Calculated properties

monoclinic HfO2 [P21/c], Sc on Hf's site next to interstitial Cu, charge +1, spin 1/2, about C1 symmetry, nucleus: Hf with 7 O at 2.05 to 2.22 Å and 1 Cu at 2.59 Å, 2.59 Å from the atom with the most spin by DFT-HSE06 (remark: hardly checked against measurements for such a metal; the isotropic part lacks core polarization) → hafnium-177 hyperfine interaction tensor eigenvalue closest to zero -4.63 MHz, ¹⁷⁷Hf principal hyperfine coupling constant (middle by magnitude) -4.98 MHz, ¹⁷⁷Hf HFC principal value Aii (greatest in magnitude) -5.65 MHz